First-principles data

the aqueous cleavage of the Ti-N bond of TiF3-NHTi(OH)3 (a cluster model of the oxidised surface of a nitride of Ti) by HF2⁻, 3 further explicit waters, etchant at 1 mol/L, an alternative to the lowest path found, a path on which the metal first binds the new group; LC-ωPBE-D3(BJ)/SMD//B3LYP-D4 (remark: this method missed its lab check; rough, as a constrained structure stands in for a saddle; the metal has fewer neighbors than in many solids, so may react far more easily than its film; the metal may hold too few waters; ωB97M-V's barriers on metals are below measured ones; forms with a further bridge, which can be much lower, were left out); ΔG‡(25 °C, largest rise from reactants or any earlier minimum): 52.5 kJ/mol
H$_{3}$O⁺-promoted hydrolysis of the Si–O bond in the Al silicate model cluster Si(OH)$_{3}$-OAl(OH)$_{2}$(H$_{2}$O) in water, 3 extra explicit H2O, [etchant] = 1 M, associative pathway; ωB97M-V/SMD//B3LYP-D4 (remark: this method missed its lab check; the metal has fewer neighbors than in many solids, so may react far more easily than its film; the metal may hold too few waters; forms with a further bridge, which can be much lower, were left out); ΔG‡(25 °C, largest rise from reactants or any earlier minimum): 72.8 kJ/mol; log10 of the per-bond transition state theory rate in s⁻¹ at 25 °C in 1 M etchant: 0.0
Si-Si back-bond oxidation of edge SiF$_{2}$-Si on an H-saturated Si10 cluster mimicking a (100) silicon face, by H$_{2}$O$_{2}$ and HCl in water, 3 extra waters included explicitly, relative to the preassociated etchant at 1 M, multistep oxidation path; ωB97M-V/C-PCM//B3LYP-D4 (remark: this method missed its lab check); ΔG‡(25 °C, largest rise from reactants or any earlier minimum): 89.0 kJ/mol; log10 k (Eyring, per bond, k in s⁻¹, 25 °C, 1 M preassociated etchant): -2.8
the aqueous cleavage of the Si-N bond of SiF3-NHSi(OH)3 (a cluster model of silicon nitride) by H3PO4, 3 further explicit waters, etchant at 1 mol/L, associative path; ωB97M-V/SMD//B3LYP-D4 (remark: this method missed its lab check; another path, with a much lower barrier, may be taken instead; ωB97M-V's Si-N barriers are far below those from measured etch rates); ΔG‡(25 °C, largest rise from reactants or any earlier minimum): 34.3 kJ/mol; log10 of the per-bond transition state theory rate in s⁻¹ at 25 °C in 1 M etchant: 6.8
InF$_{2}$(H$_{2}$O)-NHIn(OH)$_{2}$(H$_{2}$O) + H$_{2}$O$_{2}$(aq) In-N bond-cleavage step without O-O scission, on a cluster model of InN, 3 additional explicit water molecules, 1 M etchant, alternative to the lowest pathway found, incoming group binds to the metal first; LC-ωPBE-D3(BJ)/SMD//B3LYP-D4 (remark: this method missed its lab check; the metal has fewer neighbors than in many solids, so may react far more easily than its film; the metal may hold too few waters; ωB97M-V's barriers on metals are below measured ones; forms with a further bridge, which can be much lower, were left out); ΔG‡(25 °C, largest rise from reactants or any earlier minimum): 73.6 kJ/mol
cleavage of the Si-N bond in Si(NHSiH$_{3}$)$_{2}$(NH$_{2}$)-NHSiH$_{3}$ (Si3N4 cluster model) by aqueous F⁻ in the presence of NH$_{4}$⁺, 3 extra explicit H2O, [preassociated etchant] = 1 M, associative mechanism; r²SCAN-D4/SMD//B3LYP-D4 (remark: this method missed its lab check; probably overstates the barrier, as another protonated group would leave first; ωB97M-V's Si-N barriers are far below those from measured etch rates); ΔG‡(25 °C, largest rise from reactants or any earlier minimum): 47.8 kJ/mol; log10 k (Eyring, per bond, k in s⁻¹, 25 °C, 1 M preassociated etchant): 4.4
Si–P bond cleavage of the SiF$_{3}$–PH$_{2}$ cluster (P-doped Si model) by HF$_{2}$⁻ in water, 3 extra explicit H2O, [etchant] = 1 M, associative pathway; r²SCAN-D4/SMD//B3LYP-D4 (remark: this method missed its lab check; rough, as its top isn't a saddle); ΔG‡(25 °C, largest rise from reactants or any earlier minimum): 31.0 kJ/mol; log10 of the per-bond transition state theory rate in s⁻¹ at 25 °C in 1 M etchant: 7.4
SiF$_{3}$-Si(SiH$_{3}$)$_{2}$GeH$_{3}$ as a SiGe cluster model, Si-Si bond oxidized by HO$_{2}$⁻(aq), stepwise oxidative pathway, 1 M etchant, 3 added explicit waters; LC-ωPBE-D3(BJ)/SMD//B3LYP-D4 (remark: this method missed its lab check); ΔG‡(25 °C, largest rise from reactants or any earlier minimum): 57.5 kJ/mol; log10 of the per-bond transition state theory rate in s⁻¹ at 25 °C in 1 M etchant: 2.7
water attack facilitated by H$_{3}$PO$_{4}$(aq) on the SiN_x model cluster Si(NHSiH$_{3}$)(OH)$_{2}$-NHSiH$_{3}$ with rupture of the Si–N bond, 3 extra explicit H2O, [etchant] = 1 M, associative pathway; LC-ωPBE-D3(BJ)/SMD//B3LYP-D4 (remark: this method missed its lab check; another of the molecules may react from a side branch more easily; ωB97M-V's Si-N barriers are far below those from measured etch rates); ΔG‡(25 °C, largest rise from reactants or any earlier minimum): 50.4 kJ/mol; log10 of the per-bond transition state theory rate in s⁻¹ at 25 °C in 1 M etchant: 4.0
reaction in which HF$_{2}$⁻, accompanied by NH$_{4}$⁺, splits the Si–N bond of the silicon nitride model fragment Si(NHSiH$_{3}$)$_{2}$(NH$_{2}$)-NHSiH$_{3}$ in an aqueous medium, 3 extra explicit H2O, [preassociated etchant] = 1 M, associative mechanism; ωB97M-V/C-PCM//B3LYP-D4 (remark: this method missed its lab check; probably overstates the barrier, as another protonated group would leave first; ωB97M-V's Si-N barriers are far below those from measured etch rates); ΔG‡(25 °C, largest rise from reactants or any earlier minimum): 45.4 kJ/mol; log10 k (Eyring, per bond, k in s⁻¹, 25 °C, 1 M preassociated etchant): 4.8
breaking of the Ge-Si bond in a cluster model of SiGe, GeH$_{3}$-SiH$_{3}$, by HF with H$_{3}$O⁺ participation in the aqueous phase, with 3 extra waters treated explicitly, 1 mol L⁻¹ preassembled etchant, direct pathway involving no adduct; r²SCAN-D4/SMD//B3LYP-D4 (remark: this method missed its lab check; ωB97M-V's barriers for Ge and SiGe are far above those from measured etch rates); ΔG‡(25 °C, largest rise from reactants or any earlier minimum): 182.5 kJ/mol; log10 k (Eyring, per bond, k in s⁻¹, 25 °C, 1 M preassociated etchant): -19.2
the aqueous cleavage of the Si-H bond of SiH(GeH3)(OH)-H (a cluster model of SiGe) by F⁻, 3 further explicit waters, etchant at 1 mol/L, an alternative to the lowest path found, associative path; ωB97M-V/SMD//B3LYP-D4 (remark: this method missed its lab check; rough, as a constrained structure stands in for a saddle); ΔG‡(25 °C, largest rise from reactants or any earlier minimum): 89.7 kJ/mol
the aqueous cleavage of the Si-N bond of SiF3-N(CH3)2 (a cluster model of SiCN) by HF with H3O⁺, 3 further explicit waters, etchant at 1 mol/L, its parts already together, associative path; LC-ωPBE-D3(BJ)/SMD//B3LYP-D4 (remark: this method missed its lab check; ωB97M-V's Si-N barriers are far below those from measured etch rates); ΔG‡(25 °C, largest rise from reactants or any earlier minimum): 74.0 kJ/mol; log10 k (Eyring, per bond, k in s⁻¹, 25 °C, 1 M preassociated etchant): -0.2
aqueous cleavage of the Zn-O bond of Zn(OH)(H2O)2-OSn(OH)3 (a cluster model of an oxide of In, Ga, Zn or Sn, such as IGZO or ITO) by H2O2 (keeping its O-O bond), with 3 extra explicit water molecules and 1 M etchant, route where the new group first attaches to the metal; r²SCAN-D4/SMD//B3LYP-D4 (remark: this method missed its lab check; the metal has fewer neighbors than in many solids, so may react far more easily than its film; the metal may hold too few waters; ωB97M-V's barriers on metals are below measured ones; forms with a further bridge, which can be much lower, were left out); ΔG‡(25 °C, largest rise from reactants or any earlier minimum): 36.3 kJ/mol; log10 of the per-bond transition state theory rate in s⁻¹ at 25 °C in 1 M etchant: 6.4
HF/HCl-induced Si–O scission in Si(OSiH$_{3}$)(OH)$_{2}$-OH (a cluster mimicking SiO$_{2}$) in aqueous medium, 3 further explicit H2O molecules, [etchant] 1 M, preassociated, second alternative path, associative pathway; ωB97M-V/SMD//B3LYP-D4 (remark: this method missed its lab check); ΔG‡(25 °C, largest rise from reactants or any earlier minimum): 58.3 kJ/mol
aqueous reaction in which F⁻ breaks the Ge-Ge bond of the Ge model cluster Ge(GeH$_{3}$)(OH)F-GeH$_{3}$, with 3 extra explicit water molecules and 1 M etchant, via an associative route other than the lowest route identified; LC-ωPBE-D3(BJ)/SMD//B3LYP-D4 (remark: this method missed its lab check; rough, as a constrained structure stands in for a saddle; ωB97M-V's barriers for Ge and SiGe are far above those from measured etch rates); ΔG‡(25 °C, largest rise from reactants or any earlier minimum): 137.7 kJ/mol
the aqueous cleavage of the Si-H bond of SiH3-H by water (helped by NH3), 3 further explicit waters, etchant at 1 mol/L, an alternative to the lowest path found, associative path; DLPNO-CCSD(T)/CBS//B3LYP-D4 plus ωB97M-V/SMD solvation (remark: this method missed its lab check); ΔG‡(25 °C, largest rise from reactants or any earlier minimum): 105.1 kJ/mol
HF attack on the Si-O bond of the cluster Si(OH)$_{3}$-OC$_{2}$H$_{5}$ representing deposited SiO$_{2}$, aqueous phase, 3 extra explicit H2O, [etchant] = 1 M, associative pathway; r²SCAN-D4/SMD//B3LYP-D4 (remark: this method missed its lab check); ΔG‡(25 °C, largest rise from reactants or any earlier minimum): 58.4 kJ/mol; log10 of the per-bond transition state theory rate in s⁻¹ at 25 °C in 1 M etchant: 2.6
aqueous cleavage of the Si-C bond of SiF3-C≡CH (a cluster model of a low-k film, as made or after a plasma) by OH⁻, 3 extra explicit H2O, [etchant] = 1 M, associative pathway; ωB97M-V/SMD//B3LYP-D4 (remark: this method missed its lab check); ΔG‡(25 °C, largest rise from reactants or any earlier minimum): 84.0 kJ/mol; log10 of the per-bond transition state theory rate in s⁻¹ at 25 °C in 1 M etchant: -1.9
the aqueous cleavage of the Sn-N bond of SnF3-NHSn(OH)3 (a cluster model of the oxidised surface of a nitride of Sn) by HF, 3 further explicit waters, etchant at 1 mol/L, a path on which the metal first binds the new group; r²SCAN-D4/SMD//B3LYP-D4 (remark: this method missed its lab check; rough, as its top isn't a saddle; the metal has fewer neighbors than in many solids, so may react far more easily than its film; the metal may hold too few waters; ωB97M-V's barriers on metals are below measured ones; forms with a further bridge, which can be much lower, were left out); ΔG‡(25 °C, largest rise from reactants or any earlier minimum): 100.7 kJ/mol; log10 of the per-bond transition state theory rate in s⁻¹ at 25 °C in 1 M etchant: -4.8
splitting of Si(OH)$_{3}$–CH$_{3}$ (a cluster mimicking low-k organosilica) at the Si–C bond by HF under aqueous conditions, 2 further explicit waters, etchant at 1 mol/L, a second alternative to the lowest path found, dissociative path; ωB97M-V/SMD//B3LYP-D4 (remark: this method missed its lab check; rough, as a constrained structure stands in for a saddle); ΔG‡(25 °C, largest rise from reactants or any earlier minimum): 188.3 kJ/mol
Si-N cleavage reaction in silicon nitride wet etching by aqueous HF$_{2}$⁻ (model cluster SiF$_{3}$-NHSiH$_{3}$), with 4 extra explicit water molecules and 1 M etchant, via an associative route other than the lowest route identified; r²SCAN-D4/SMD//B3LYP-D4 (remark: this method missed its lab check; ωB97M-V's Si-N barriers are far below those from measured etch rates); ΔG‡(25 °C, largest rise from reactants or any earlier minimum): 30.5 kJ/mol
aqueous oxidation of the Si-As bond of SiH2(OH)-AsH2 (a cluster model of arsenic-doped silicon) by ClO⁻, explicit solvation by 3 extra H2O, etchant conc. 1 M, nonconcerted oxidation, alternate mechanism to the lowest found; LC-ωPBE-D3(BJ)/SMD//B3LYP-D4 (remark: this method missed its lab check; only the oxidant's O transfer was searched, and its Cl transfer may be much faster); ΔG‡(25 °C, largest rise from reactants or any earlier minimum): 67.6 kJ/mol
the aqueous cleavage of the B-O bond of B(OH)2-OSi(OH)3 (a cluster model of borosilicate glass) by H3PO4 with H3O⁺, 3 further explicit waters, etchant at 1 mol/L, its parts already together, associative path; ωB97M-V/C-PCM//B3LYP-D4 (remark: this method missed its lab check); ΔG‡(25 °C, largest rise from reactants or any earlier minimum): 73.6 kJ/mol; log10 k (Eyring, per bond, k in s⁻¹, 25 °C, 1 M preassociated etchant): -0.1